Compound; Symmetry; Theory; Largest atomic spin magnetic moment [Bohr magnetons]
potassium nickel fluoride (KNi₃F₁₀); No. 121; PBE+U; 2.290